Computed values

Crystal, Case, Theory, Remark, Initial-state O 1s binding-energy shift (relative to its element's mean in the defect-free film) [eV], Initial-state O 1s binding-energy shift (relative to the same atom without the defect) [eV]
"InGaZnO4 (amorphous, low density, 5.53 g/cm³)", "O atom (bonded to 2 In and 1 Zn; 3.32 Å from the defect) at an O vacancy with one H 2.5 Å away (charge -1; as H on metal; the missing O was bonded to 4 In; the metals nearest to the vacant site are In at 1.9 Å, In at 2.0 Å, In at 2.5 Å, In at 2.7 Å and Ga at 3.6 Å)", DFT-r2SCAN, "not checked against measurements; a learned potential made the glass; metals trap two of the electrons, and in HSE06 such forms are almost never as stable as charge +1; includes a lasting rearrangement of the glass; without the cell's charged background, about 0.2 eV higher per unit of positive charge; with the core hole its sign may differ", -0.46, -0.21
"amorphous mixed oxide of indium, gallium and zinc in the atomic proportions 2:1:3", "O atom (neighbours Ga at 1.84 Å (which has 4 O), Zn at 2.13 Å (4 O), In at 2.24 Å (5 O), In at 2.57 Å (6 O); 2.79 Å from the defect) at an O vacancy holding one H (charge +1; as H on metal; the missing O was bonded to 1 Ga and 3 Zn; nearest metals Zn at 1.8 Å, Zn at 2.0 Å, Zn at 2.3 Å, Ga at 2.9 Å and Zn at 3.4 Å)", DFT-r2SCAN, "not checked against measurements; a learned potential made the glass; without the cell's charged background, about 0.2 eV higher per unit of positive charge; with the core hole its sign may differ", 0.25, 0.29
"amorphous mixed oxide of indium, gallium and zinc in the atomic proportions 1:4:1", "O atom (bonded to 1 In, 2 Ga and 1 Zn; to 1 In and 2 Ga without the defect; 3.96 Å from the defect) at an O vacancy holding two H (charge +2; as one H on metal and a hydroxyl; the missing O was bonded to 2 Ga and 1 Zn; nearest metals Ga at 1.8 Å, Ga at 1.9 Å, Zn at 2.6 Å, Ga at 2.9 Å and Ga at 3.7 Å)", DFT-r2SCAN, "not checked against measurements; a learned potential made the glass; without the cell's charged background, about 0.2 eV higher per unit of positive charge; with the core hole its sign may differ", 0.01, 0.32
amorphous In-Ga-Zn oxide (In:Ga:Zn = 3:2:1), "O atom (bonded to 3 In; 3.20 Å from the defect) at interstitial H (charge +1; as a hydroxyl; nearest metals In at 2.5 Å, In at 2.5 Å, In at 2.6 Å, In at 3.1 Å and Ga at 3.3 Å)", DFT-r2SCAN, "not checked against measurements; a learned potential made the glass; without the cell's charged background, about 0.2 eV higher per unit of positive charge; with the core hole its sign may differ", -0.14, 0.34
amorphous In-Zn-O with In:Zn = 2:1, "O atom (neighbours Zn at 1.92 Å (which has 4 O), In at 2.05 Å (5 O), In at 2.07 Å (6 O); 3.07 Å from the defect) at interstitial H (charge -1; as H on metal; nearest metals In at 1.8 Å, In at 2.0 Å, Zn at 2.9 Å, Zn at 3.1 Å and In at 3.4 Å)", DFT-r2SCAN, "not checked against measurements; a learned potential made the glass; usually not the lowest form at this charge; without the cell's charged background, about 0.2 eV higher per unit of positive charge; with the core hole its sign may differ", -0.72, -0.52
"amorphous mixed oxide of indium, gallium and zinc in the atomic proportions 2:3:1", "O atom (bonded to 3 Ga; to 2 Ga and 1 Zn without the defect; 3.19 Å from the defect) at an O vacancy holding two H (charge +2; as one H on metal and a hydroxyl; the missing O was bonded to 1 In and 2 Ga; nearest metals Ga at 1.9 Å, In at 1.9 Å, Ga at 3.1 Å, Ga at 3.2 Å and Ga at 3.6 Å)", DFT-r2SCAN, "not checked against measurements; a learned potential made the glass; includes a lasting rearrangement of the glass; without the cell's charged background, about 0.2 eV higher per unit of positive charge; with the core hole its sign may differ", -0.14, 0.42
"amorphous mixed oxide of indium, gallium and zinc in the atomic proportions 1:3:6", "O atom (neighbours Ga at 1.87 Å (which has 4 O), Zn at 1.99 Å (4 O), Zn at 2.02 Å (4 O), Zn at 2.26 Å (3 O); 3.45 Å from the defect) at an O vacancy (charge 0; the missing O was bonded to 4 Zn; nearest metals Zn at 1.6 Å, Zn at 1.8 Å, Zn at 1.8 Å, Zn at 2.9 Å and Zn at 3.1 Å)", DFT-r2SCAN, not checked against measurements; a learned potential made the glass; with the core hole its sign may differ, 0.17, -0.26
"amorphous mixed oxide of indium, gallium and zinc in the atomic proportions 4:2:3", "O atom (bonded to 2 In and 1 Zn; 3.86 Å from the defect) at an O vacancy (charge 0; the missing O was bonded to 1 In, 1 Ga and 2 Zn; nearest metals Ga at 1.5 Å, Zn at 1.7 Å, Zn at 2.1 Å, In at 2.4 Å and Zn at 3.4 Å)", DFT-r2SCAN, not checked against measurements; a learned potential made the glass; with the core hole its sign may differ, -0.39, -0.10
amorphous In-Zn oxide (In:Zn = 1:5), "O atom (bonded to 1 In and 3 Zn; 3.66 Å from the defect) at an O vacancy with one H 3.5 Å away (charge -1; as H on metal; the missing O was bonded to 1 In and 3 Zn; the metals nearest to the vacant site are In at 1.6 Å, Zn at 1.9 Å, Zn at 2.6 Å, Zn at 2.6 Å and Zn at 3.0 Å)", DFT-r2SCAN, "not checked against measurements; a learned potential made the glass; metals trap two of the electrons, and in HSE06 such forms are almost never as stable as charge +1; includes a lasting rearrangement of the glass; without the cell's charged background, about 0.2 eV higher per unit of positive charge; with the core hole its sign may differ", -0.20, -0.10
"amorphous mixed oxide of indium, gallium and zinc in the atomic proportions 2:1:2", "O atom (bonded to 1 In and 2 Ga; 3.02 Å from the defect) at an O vacancy (charge +2; the missing O was bonded to 2 In, 1 Ga and 1 Zn; nearest metals Zn at 2.0 Å, Ga at 2.5 Å, In at 2.6 Å, In at 2.7 Å and Ga at 2.8 Å)", DFT-r2SCAN, "not checked against measurements; a learned potential made the glass; without the cell's charged background, about 0.2 eV higher per unit of positive charge; with the core hole its sign may differ", 0.33, 0.09
amorphous Ga-Zn-O with Ga:Zn = 2:1, "O atom (bonded to 3 Ga; 3.56 Å from the defect) at an O vacancy (charge +2; the missing O was bonded to 2 Ga and 1 Zn; nearest metals Zn at 1.9 Å, Ga at 1.9 Å, Ga at 3.0 Å, Zn at 3.3 Å and Ga at 3.5 Å)", DFT-r2SCAN, "not checked against measurements; a learned potential made the glass; without the cell's charged background, about 0.2 eV higher per unit of positive charge; with the core hole its sign may differ", 0.67, 0.27
amorphous In-Ga-Zn oxide (In:Ga:Zn = 1:2:1), "O atom (bonded to 1 In, 1 Ga and 2 Zn; 2.85 Å from the defect) at interstitial H (charge +1; as a hydroxyl; nearest metals Ga at 2.4 Å, Zn at 2.6 Å, Ga at 2.7 Å, Ga at 3.3 Å and In at 3.4 Å)", DFT-r2SCAN, "not checked against measurements; a learned potential made the glass; without the cell's charged background, about 0.2 eV higher per unit of positive charge; with the core hole its sign may differ", 0.24, 0.11
amorphous Ga-Zn-O with Ga:Zn = 1:1, "O atom (bonded to 2 Ga and 1 Zn; 2.75 Å from the defect) at an O vacancy with one H 2.2 Å away (charge -1; as H on metal; the missing O was bonded to 1 Ga and 3 Zn; the metals nearest to the vacant site are Zn at 1.5 Å, Zn at 1.9 Å, Zn at 2.1 Å, Ga at 2.3 Å and Ga at 3.4 Å)", DFT-r2SCAN, "not checked against measurements; a learned potential made the glass; the structure isn't a minimum in HSE06; metals trap two of the electrons; without the cell's charged background, about 0.2 eV higher per unit of positive charge; with the core hole its sign may differ", -0.17, 0.19
"amorphous mixed oxide of indium, gallium and zinc in the atomic proportions 10:1:1", "O atom (bonded to 2 In and 1 Zn; 2.65 Å from the defect) at interstitial H (charge -1; as H on metal; nearest metals In at 1.9 Å, In at 2.0 Å, Zn at 2.5 Å, In at 3.0 Å and In at 3.6 Å)", DFT-r2SCAN, "not checked against measurements; a learned potential made the glass; usually not the lowest form at this charge; without the cell's charged background, about 0.2 eV higher per unit of positive charge; with the core hole its sign may differ", -0.73, -0.25
amorphous In-Ga-O with In:Ga = 1:5, "O atom (bonded to 3 Ga; 2.79 Å from the defect) at an O vacancy (charge +2; the missing O was bonded to 3 Ga; nearest metals Ga at 2.1 Å, Ga at 2.5 Å, Ga at 2.8 Å, Ga at 3.1 Å and Ga at 3.2 Å)", DFT-r2SCAN, "not checked against measurements; a learned potential made the glass; without the cell's charged background, about 0.2 eV higher per unit of positive charge; with the core hole its sign may differ", -0.06, -0.27
"amorphous mixed oxide of indium, gallium and zinc in the atomic proportions 5:1:6", "O atom (bonded to 1 In and 3 Zn; 2.82 Å from the defect) at two interstitial H from a split H2 (charge 0; as one H on metal and a hydroxyl; the metals nearest to either H are Zn at 1.7 Å, Zn at 1.8 Å, In at 2.7 Å, Zn at 2.7 Å and Zn at 2.7 Å)", DFT-r2SCAN, not checked against measurements; a learned potential made the glass; with the core hole its sign may differ, -0.15, -0.07
amorphous In-Ga oxide (In:Ga = 1:1), "O atom (bonded to 2 In and 1 Ga; 3.72 Å from the defect) at an O vacancy holding one H (charge -1; as H on metal; the missing O was bonded to 3 In and 1 Ga; nearest metals In at 1.6 Å, Ga at 1.7 Å, In at 2.4 Å, In at 2.4 Å and Ga at 3.6 Å)", DFT-r2SCAN, "not checked against measurements; a learned potential made the glass; metals trap two of the electrons, and in HSE06 such forms are almost never as stable as charge +1; without the cell's charged background, about 0.2 eV higher per unit of positive charge; with the core hole its sign may differ", -0.32, 0.09
"amorphous mixed oxide of indium, gallium and zinc in the atomic proportions 1:3:2", "O atom (bonded to 1 In and 2 Ga; to 1 In, 2 Ga and 1 Zn without the defect; 2.46 Å from the defect) at interstitial H (charge -1; as H on metal; nearest metals In at 1.9 Å, Ga at 1.9 Å, Zn at 2.0 Å, Ga at 3.1 Å and Ga at 3.3 Å)", DFT-r2SCAN, "not checked against measurements; a learned potential made the glass; usually not the lowest form at this charge; without the cell's charged background, about 0.2 eV higher per unit of positive charge; with the core hole its sign may differ", -0.54, -0.68
amorphous In-Ga oxide (In:Ga = 2:1), "O atom (bonded to 3 In and 1 Ga; 3.99 Å from the defect) (the higher in shift of 2 such) at interstitial H (charge -1; as H on metal; nearest metals Ga at 1.6 Å, In at 2.5 Å, In at 2.8 Å, In at 3.0 Å and Ga at 3.2 Å)", DFT-r2SCAN, "not checked against measurements; a learned potential made the glass; usually not the lowest form at this charge; without the cell's charged background, about 0.2 eV higher per unit of positive charge; with the core hole its sign may differ", 0.12, -0.06
"amorphous mixed oxide of indium, gallium and zinc in the atomic proportions 5:1:3", "O atom (bonded to 3 In; 3.43 Å from the defect) at an O vacancy holding two H (charge +2; as one H on metal and a hydroxyl; the missing O was bonded to 2 In, 1 Ga and 1 Zn; nearest metals In at 2.2 Å, Zn at 2.2 Å, In at 2.3 Å, Ga at 2.3 Å and In at 3.4 Å)", DFT-r2SCAN, "not checked against measurements; a learned potential made the glass; without the cell's charged background, about 0.2 eV higher per unit of positive charge; with the core hole its sign may differ", 0.22, 0.33
amorphous In-Zn-O with In:Zn = 1:2, "O atom (bonded to 1 In and 3 Zn; 3.29 Å from the defect) at an O vacancy (charge 0; the missing O was bonded to 1 In and 3 Zn; nearest metals Zn at 1.5 Å, Zn at 1.7 Å, Zn at 1.8 Å, In at 2.8 Å and In at 2.9 Å)", DFT-r2SCAN, not checked against measurements; a learned potential made the glass; with the core hole its sign may differ, 0.45, 0.00
amorphous Ga-Zn-O with Ga:Zn = 1:2, "O atom (bonded to 4 Zn; 2.89 Å from the defect) at an O vacancy (charge 0; the missing O was bonded to 1 Ga and 3 Zn; nearest metals Zn at 1.4 Å, Ga at 1.7 Å, Zn at 2.5 Å, Zn at 2.7 Å and Zn at 2.8 Å)", DFT-r2SCAN, not checked against measurements; a learned potential made the glass; with the core hole its sign may differ, 0.07, 0.45
amorphous Ga2O3 (a-Ga2O3), "O atom (bonded to 3 Ga; 3.97 Å from the defect) (the lower in shift of 2 such) at an O vacancy holding one H (charge -1; as H on metal; the missing O was bonded to 3 Ga; nearest metals Ga at 1.7 Å, Ga at 1.9 Å, Ga at 2.1 Å, Ga at 3.1 Å and Ga at 3.3 Å)", DFT-r2SCAN, "not checked against measurements; a learned potential made the glass; metals trap two of the electrons; includes a lasting rearrangement of the glass; without the cell's charged background, about 0.2 eV higher per unit of positive charge; with the core hole its sign may differ", 0.04, -0.14
amorphous In-Ga-Zn oxide (In:Ga:Zn = 4:1:1), "O atom (neighbours In at 2.02 Å (which has 5 O), In at 2.03 Å (6 O), Zn at 2.09 Å (5 O); 3.99 Å from the defect) at an O vacancy (charge +2; the missing O was bonded to 4 In; nearest metals In at 2.0 Å, In at 2.6 Å, In at 2.6 Å, In at 2.7 Å and In at 3.6 Å)", DFT-r2SCAN, "not checked against measurements; a learned potential made the glass; includes a lasting rearrangement of the glass; without the cell's charged background, about 0.2 eV higher per unit of positive charge; with the core hole its sign may differ", -0.75, -1.16
amorphous In-Ga oxide (In:Ga = 3:1), "O atom (bonded to 3 In and 1 Ga; 3.44 Å from the defect) at an O vacancy (charge +2; the missing O was bonded to 3 In and 1 Ga; nearest metals In at 2.1 Å, Ga at 2.4 Å, In at 2.5 Å, In at 2.7 Å and Ga at 3.3 Å)", DFT-r2SCAN, "not checked against measurements; a learned potential made the glass; without the cell's charged background, about 0.2 eV higher per unit of positive charge; with the core hole its sign may differ", 0.31, 0.17
"amorphous mixed oxide of indium, gallium and zinc in the atomic proportions 3:1:1", "O atom (bonded to 3 In and 1 Ga; 3.78 Å from the defect) at an O vacancy with one H 3.6 Å away (charge -1; as H on metal; the missing O was bonded to 2 In and 1 Zn; the metals nearest to the vacant site are In at 1.6 Å, In at 2.1 Å, In at 2.2 Å, Zn at 2.6 Å and Zn at 3.1 Å)", DFT-r2SCAN, "not checked against measurements; a learned potential made the glass; it may ionize in a larger cell; metals trap two of the electrons, and in HSE06 such forms are almost never as stable as charge +1; without the cell's charged background, about 0.2 eV higher per unit of positive charge; with the core hole its sign may differ", -0.01, -0.16
amorphous In-Ga-Zn oxide (In:Ga:Zn = 1:1:2), "O atom (bonded to 2 Ga and 1 Zn; 2.84 Å from the defect) at interstitial H (charge +1; as a hydroxyl; nearest metals Ga at 2.5 Å, Zn at 2.6 Å, Ga at 2.7 Å, In at 2.7 Å and In at 2.8 Å)", DFT-r2SCAN, "not checked against measurements; a learned potential made the glass; includes a lasting rearrangement of the glass; without the cell's charged background, about 0.2 eV higher per unit of positive charge; with the core hole its sign may differ", 0.37, 0.24
amorphous In-Ga-O with In:Ga = 1:2, "O atom (bonded to 1 In and 2 Ga; 3.05 Å from the defect) at an O vacancy (charge 0; the missing O was bonded to 1 In and 2 Ga; nearest metals In at 1.6 Å, Ga at 1.7 Å, Ga at 2.4 Å, Ga at 3.2 Å and Ga at 3.7 Å)", DFT-r2SCAN, not checked against measurements; a learned potential made the glass; with the core hole its sign may differ, 0.25, 0.40
"amorphous mixed oxide of indium, gallium and zinc in the atomic proportions 2:1:1", "O atom (bonded to 3 In and 1 Zn; 3.85 Å from the defect) at an O vacancy with one H 2.1 Å away (charge -1; as H on metal; the missing O was bonded to 2 In and 1 Ga; the metals nearest to the vacant site are Ga at 1.5 Å, In at 1.7 Å, In at 2.3 Å, Ga at 3.8 Å and In at 3.9 Å)", DFT-r2SCAN, "not checked against measurements; a learned potential made the glass; metals trap two of the electrons, and in HSE06 such forms are almost never as stable as charge +1; without the cell's charged background, about 0.2 eV higher per unit of positive charge; with the core hole its sign may differ", 0.26, -0.02
amorphous Ga-Zn-O with Ga:Zn = 5:1, "O atom (bonded to 3 Ga; 2.58 Å from the defect) at interstitial H (charge +1; as a hydroxyl; nearest metals Ga at 2.3 Å, Ga at 2.4 Å, Ga at 2.7 Å, Ga at 2.9 Å and Ga at 3.1 Å)", DFT-r2SCAN, "not checked against measurements; a learned potential made the glass; without the cell's charged background, about 0.2 eV higher per unit of positive charge; with the core hole its sign may differ", -0.14, 0.13
amorphous In-Zn oxide (In:Zn = 1:1), "O atom (of a hydroxyl; neighbours In at 2.19 Å (which has 5 O), In at 2.27 Å (6 O), In at 2.29 Å (6 O); H at 0.987 Å; 0.99 Å from the defect) at interstitial H (charge +1; as a hydroxyl; nearest metals In at 2.6 Å, In at 2.7 Å, In at 2.8 Å, Zn at 3.0 Å and In at 3.1 Å)", DFT-r2SCAN, "not checked against measurements; a learned potential made the glass; without the cell's charged background, about 0.2 eV higher per unit of positive charge; with the core hole its sign may differ", 0.83, 0.86
amorphous Ga-Zn-O with Ga:Zn = 1:5, "O atom (bonded to 1 Ga and 3 Zn; 2.82 Å from the defect) at interstitial H (charge -1; as H on metal; nearest metals Zn at 1.6 Å, Zn at 1.7 Å, Zn at 2.7 Å, Zn at 2.9 Å and Zn at 3.0 Å)", DFT-r2SCAN, "not checked against measurements; a learned potential made the glass; usually not the lowest form at this charge; includes a lasting rearrangement of the glass; without the cell's charged background, about 0.2 eV higher per unit of positive charge; with the core hole its sign may differ", 0.17, 0.03